Calculations on the stepwise complex formation equilibrium [CdCl$_{2}$(H$_{2}$O)$_{4}$] + Cl⁻ ⇌ [CdCl$_{3}$(H$_{2}$O)$_{3}$]⁻ + H$_{2}$O in aqueous medium with r²SCAN-D4/SMD//B3LYP-D4 with 12 explicit outer waters (remark: the same calculation in ωB97M-V/SMD missed its lab check; the method's mean absolute error on like measurements is 1.9 log units) yield a log10 of the stability constant at 25 °C of 1.3.
With rev-vdW-DF2, we obtain for C_Ni in NiSi(010) (Ni/Si-terminated, site depth 5.0 Å) (lattice parameters b < a < c, C moves off the lattice site on relaxation) a perpendicular height of carbon measured from the outermost atoms of the clean surface of -4.98 Å, a shift of C from its lattice site of 0.95 Å, a C–Si NN distance of 1.90 Å, a C–Ni NN distance of 2.01 Å, a C Bader charge of -2.32 e and a max. host atom displacement of 0.51 Å.
With transition-state theory on HSE06-D3(BJ)//r²SCAN+rVV10, we obtain for the reaction O-Hf(NEtMe)3* + O3 → O-Hf(NEtMe)2(NMeCHMe-OOOH)* (oxidant's insertion; following O-H* + Hf(NEtMe)4 → O-Hf(NEtMe)3* + HNEtMe; the grafted Hf is bonded to one O and one OH of the surface) on α-cristobalite SiO2(101) with 4.9 single silanols per nm² (1.63 nm² cell) (remark: not checked against measurements; a higher saddle may lie on the way; a spin crossing wasn't calculated; an electron probably moves on adsorption; its electronic state is in doubt; one determinant describes ozone poorly; the surface has already gained unpaired spins) a log10 k (s⁻¹) for barrier crossing from the adsorbed state, 100 °C of 8.0, a log10 k (s⁻¹) for barrier crossing from the adsorbed state, 200 °C of 9.1, a log10 k (s⁻¹) for barrier crossing from the adsorbed state, 300 °C of 9.8 and a log10 k (s⁻¹) for barrier crossing from the adsorbed state, 400 °C of 10.4.
With ωB97M-V without VV10//ωB97X-D3(BJ), we obtain for gaseous RuEt(CO) (name: carbonyl(ethyl)ruthenium) a permanent electric dipole moment of 3.65 D.
Calculations on antipolar orthorhombic (Pbca) HfO2 with La on 6.25% of the cation sites and compensating vacancies on 1.56% of the O sites, with the dopants filling adjacent cation planes in turn, normal to the polar phase's c axis (stress-free, Hf30La2O63 cell) with r²SCAN+rVV10 yield a Q$_{Bader}$(La), mean of 2.11 e, a Q$_{Bader}$(Hf), mean of 2.73 e and a Q$_{Bader}$(O), mean of -1.36 e.
With PBE0-D3(BJ)//ωB97X-D3(BJ), we obtain for the gas-phase dissociative electron attachment e⁻ + RuCp(allyl)(CO) → Ru(allyl)(CO)⁻ + Cp (remark: not checked against measurements; a ground state's spin is unsure) a minimum energy thermochemically required for the reaction at 0 K of 3.26 eV.
With transition-state theory on optB88-vdW//r²SCAN+rVV10, we obtain for HfCl4 adsorbed on a full inhibitor layer of aniline (bound by aniline → C6H6N* + H*; 4.5 per nm²), less one molecule per cell, on clean C54-TiSi$_{2}$(001) (supercell area 1.57 nm², p$_{gas}$ = 10 Pa) (remark: not checked against measurements; the slab has a lower form; with estimated vibrations) a log10 θ$_{mol}$,eq (fractional, non-reactive) at 250 °C of -6.7.
Calculations on the surface reaction cyclo[CH(O)CHCHCHCHCH](ads) → cyclo[CCHCH(O)CHCHCH](ads) + H(ads) on Ru(0001) with rev-vdW-DF2 yield a d$_{TS}$(C-H), breaking bond of 1.68 Å, an imaginary frequency of the transition state (magnitude, rigid slab) of 856 1/cm, a net Bader charge of the adsorbate at the transition state of -0.96 e and a change in forward activation energy on including zero-point energy of -0.18 eV.
Calculations on the cobalt interstitial in Al$_{3}$YN$_{4}$ in No. 8 (ordered alloy) with r²SCAN with HSE06 band edges (remark: a lower state may be missing; less sure for a partly filled d or f shell; a charge may not be stable; the host's gap may be too narrow) yield a (+/2+) thermodynamic transition level above the valence band edge of 1.37 eV and a (+/2+) thermodynamic transition level below the conduction band edge of 2.34 eV.
With r²SCAN+rVV10//rev-vdW-DF2, we obtain for an adlayer of SiCl on Si-terminated Mo5Si3(110) (1.01 nm² cell) (remark: not checked against measurements) an integral formation energy per adsorbate at 8.0 nm⁻² coverage, vs. SiH$_{4}$(g), HCl(g) and H$_{2}$(g) of -1.29 eV and an integral formation energy per adsorbate at 9.0 nm⁻² coverage, vs. SiH$_{4}$(g), HCl(g) and H$_{2}$(g) of -1.13 eV.
Calculations on bis(tert-butylimido)bis(dimethylamido)molybdenum adsorbed on amorphous WO$_{3}$ with 4.1 OH/nm² (model of the native oxide on W) (1.46 nm² supercell) with transition-state theory on rev-vdW-DF2//r²SCAN+rVV10 (remark: not checked against measurements; one patch of a glass that a learned potential made) yield an Arrhenius parameter E$_{a}$ of molecular desorption at 250 °C of 1.04 eV, a common logarithm of k$_{des}$ in s⁻¹ for the molecularly adsorbed species leaving intact at 150 °C of 9.4 and a common logarithm of k$_{des}$ in s⁻¹ for the molecularly adsorbed species leaving intact at 250 °C of 11.8.
With r²SCAN-D4//ωB97X-D3(BJ), we obtain for the gas-phase dissociative ionization e⁻ + SiBr(OMe)2 → Si(OMe)2 + Br⁺ + 2 e⁻ (remark: not checked against measurements) a minimum energy thermochemically required for the reaction at 0 K of 14.20 eV.
With PBEsol (partly with r²SCAN force constants) + T-matrix and Boltzmann transport, we obtain for the hydrogen interstitial in wurtzite zinc monoxide (+1 charge state, 1 × 10²⁰ defects per cm³, excluding scattering by free carriers, isotropic average) (remark: the same calculation in r2SCAN missed its lab check on dopants that give free carriers; the defect's scattering is probably a little low; rough, as an atom is too loosely held to be harmonic) a k$_{L}$ (T = 200 K) of 39.9 W/m·K, a k$_{L}$ (T = 400 K) of 21.1 W/m·K and a k$_{L}$ (T = 600 K) of 14.0 W/m·K.
With HSE06 hybrid DFT, we obtain for Cl-decorated O vacancy near the interface of amorphous Al$_{2}$O$_{3}$ on amorphous In$_{3}$GaZn$_{2}$O$_{8}$ (0.4 Å into the a-In$_{3}$GaZn$_{2}$O$_{8}$ from interface 1) (remark: one site in one model; a lower structure may be missing; not checked against measurements) a passivation reaction energy referenced to Cl$_{2}$ molecules, with the Fermi level at mid-gap of amorphous In$_{3}$GaZn$_{2}$O$_{8}$ (negative = exothermic) of -0.18 eV and a passivation reaction energy with HCl as source and 1/2 H$_{2}$ as by-product, E$_{F}$ at mid-gap of amorphous In$_{3}$GaZn$_{2}$O$_{8}$ (negative if exothermic) of 0.80 eV.
Calculations on the gas-phase dissociation OCH3 → CH3 + O (parent molecule: methoxy radical) with B2GP-PLYP-D3(BJ)//ωB97X-D3(BJ) (remark: not checked against measurements) yield a bond dissociation energy D_0 of 3.74 eV.
Calculations on the product complex of the gas-phase oxygen transfer Ir(acac)(CO)2 + N2O → IrO(acac)(CO)2 + N2 (singlet; acac: acetylacetonate) with ωB97X-D3(BJ) (remark: spin-contaminated) yield a ΔS(298 K, 1 bar) relative to separated reactants of -92.3 J/(mol K), a Hirshfeld fragment charge (first reactant) of 0.42 e and a magnitude of the net spin population on the first reactant's atoms of 0.35.
Calculations on Sb on Ga's site in CuAu-ordered GaAlAs2 in P-4m2 (an ordered alloy, with the pure elements as reservoirs) with HSE06 hybrid DFT (remark: not checked against measurements) yield an E$_{form}$ (E$_{F}$ at midgap) of 2.52 eV, a defect charge state q (E$_{F}$ at midgap) of 1 e, an E$_{f}$(q = +2, E$_{F}$ = E$_{VBM}$) of 0.76 eV, an E$_{f}$(q = +1, E$_{F}$ = E$_{VBM}$) of 1.60 eV and an E$_{f}$(q = 0, E$_{F}$ = E$_{VBM}$) of 2.80 eV.
With HSE06 hybrid DFT, we obtain for a substitutional cobalt impurity at the scandium site in Al$_{7}$ScN$_{8}$ in No. 8 (ordered alloy) (remark: this method missed its lab check on levels) an E$_{ZPL}$ (electron capture, initial charge 0) of 3.04 eV, a lattice relaxation energy for electron capture by the 0 charge state of 0.62 eV, a ⟨ħω⟩ (e⁻ capture, initial q = 0) of 89 meV, a lower bound on the electron–phonon coupling strength (Huang–Rhys S) for electron capture at defect charge 0 of 7.0, a classical electron capture barrier for charge state 0 of 2.34 eV and a vertical emission energy for radiative electron capture by the 0 state of 2.42 eV.
With harmonic transition-state theory on r²SCAN+rVV10//rev-vdW-DF2, we obtain for the reaction Ni(CO)4* → Ni(CO)3* + CO* on Al/Ni-terminated NiAl(110) precovered with 4.3 CO per nm² (surface cell area 0.94 nm²) (remark: the same calculation in rev-vdW-DF2 missed its lab check on clean surfaces' barriers; an adsorbed state may be short-lived; it may split as it lands; may be too fast, as any rise to the separated fragments isn't counted) a log10 of the forward rate constant in s⁻¹ at 200 °C of 11.3, a log10 of the forward rate constant in s⁻¹ at 300 °C of 11.6 and a log10 of the forward rate constant in s⁻¹ at 400 °C of 11.8.
Calculations on Zn$_{3}$Y in No. 62 (structure optimized with r2SCAN, axes chosen so that c > a > b) with r2SCAN meta-GGA yield an areal ballistic conductance for transport normal to the (111) plane of 0.465 ×10¹⁵ S/m².
With LAK + Landauer transport, we obtain for the fcc Rh(111)/MnP-type PtSi(010) interface (stacking from bottom to top, 16:3 coincidence cell, strain ≤ 2.2%, close-packed rows rotated by 8° from one crystal to the next) (remark: the same calculation in r2SCAN missed its lab check on sharp joins of pure metals; an idealized interface) an areal resistance of 1.78 fΩ m², a mean reflection coefficient for electrons arriving from the bottom Rh layer of 86.0 %, a mean electron reflection probability for incidence from the upper PtSi of 25.1 % and a specific Landauer conductance (per unit area) of 0.3117 ×10¹⁵ S/m².
With ωB97M-V//ωB97X-D3(BJ), we obtain for gaseous BiI2 (name: bismuth diiodide) (remark: not checked against measurements; probably a little low, as the bonds to iodine come out too short) an E(neutral) − E(anion) with both at the neutral equilibrium geometry of 2.20 eV and an E(neutral) − E(anion) at the anion's equilibrium geometry of 3.58 eV.
With r²SCAN ΔSCF on r²SCAN+rVV10 geometries, we obtain for an Al atom (bonded to 2 C and Cl, and to 3 O of the surface) of intact adsorbed AlMe2Cl on bare α-Al2O3(0001) (coverage 0.73 per nm²) (remark: its lab check passed, but had no case like this; its calibration, in a metal, may not carry over) a binding energy E$_{b}$ of the aluminum 2p3/2 level with respect to the vacuum level of the surface without adsorbates (calibrated to one measured line) of 80.08 eV.
Calculations on a single As adatom on bare InAs(110) with transition-state theory on rev-vdW-DF2 with r²SCAN+rVV10's prefactor (remark: the same calculation in r2SCAN+rVV10 missed its lab check on barriers) yield an adatom hop rate per path along the second-easiest diffusion direction at 25 °C of 0.00030 s⁻¹, an adatom hop rate per path along the second-easiest diffusion direction at 100 °C of 0.52 s⁻¹, an adatom hop rate per path along the second-easiest diffusion direction at 250 °C of 2600 s⁻¹ and an adatom hop rate per path along the second-easiest diffusion direction at 400 °C of 300000 s⁻¹.
Calculations on gaseous Hf(OtBu)2⁻ (doublet, anion of: bis(tert-butoxo)hafnium) with ωB97X-D3(BJ) yield a zero-point energy of 6.806 eV.
Calculations on B2 IrLu (relaxed using the r2SCAN functional) with LAK yield an areal ballistic conductance for transport normal to the (001) plane of 0.297 ×10¹⁵ S/m², an areal ballistic conductance for transport normal to the (110) plane of 0.341 ×10¹⁵ S/m² and an areal ballistic conductance for transport normal to the (111) plane of 0.361 ×10¹⁵ S/m².
With r2SCAN meta-GGA, we obtain for a Zn atom (bonded to 4 O; 2.44 Å from the defect) at interstitial H (charge +1; as a hydroxyl; nearest metals Zn at 2.4 Å, Zn at 2.6 Å, In at 2.7 Å, Ga at 3.0 Å and In at 3.0 Å) in InGaZnO$_{4}$ quenched into the amorphous state at 270 K ps⁻¹ (remark: such values missed their lab check; a learned potential made the glass; includes a lasting rearrangement of the glass) a ⁶⁷Zn quadrupolar coupling constant C_Q of 19.4 MHz and an asymmetry η$_{Q}$ of the quadrupole coupling tensor of 0.78.
With DFT-LDA, we obtain for polar orthorhombic (Pca21) HfO2 with Y on 6.25% of the cation sites and compensating vacancies on 1.56% of the O sites ((111) film at -1% biaxial strain, one quasi-random Hf30Y2O63 cell, single domain, axis 1 the long one and 3 along the polarization as counted from fluorite) (remark: not checked against measurements) a piezoelectric tensor component e$_{33}$ of -1.52 C/m2, a piezoelectric tensor component e$_{31}$ of -0.86 C/m2, a piezoelectric tensor component e$_{32}$ of -1.32 C/m2, a piezoelectric tensor component e$_{15}$ of -0.07 C/m2 and a piezoelectric tensor component e$_{24}$ of 0.71 C/m2.
Calculations on MgO in the rock-salt structure with Be occupying 1 of the 16 Mg sites in the cell ((111)-oriented film under +2% biaxial strain, space group Cm) with r²SCAN+rVV10 (remark: not checked against measurements) yield a CN_eff(Be) of 3, a largest Be displacement magnitude u$_{max}$ from ideal positions of 0.69 Å and a largest O displacement magnitude u$_{max}$ from ideal positions of 0.16 Å.
With r2SCAN meta-GGA, we obtain for one impact of a neutral 25 eV Ar atom on monoclinic-phase HfO$_{2}$($\bar{1}$11) without adsorbates (incident along the normal, on a line that passes 0.83 Å from O 1.0 Å below the top and 1.46 Å from Hf 1.5 Å below the top, slab at 0 K, at the moment of the greatest force on the projectile) (remark: not checked against measurements; one trajectory, not a mean) a relative potential energy (reference: substrate at rest, projectile far from the surface) of 14.16 eV.
With ωB97X-D3(BJ), we obtain for gaseous SnFCl (name: chlorofluorotin) a zero-point energy of 0.070 eV.
With ωB97M-V//ωB97X-D3(BJ), we obtain for the gas-phase ion-pair formation e⁻ + SnEtCl3 → SnCl3⁻ + C2H5⁺ + e⁻ (remark: not checked against measurements) a minimum energy thermochemically required for the reaction at 0 K of 6.68 eV.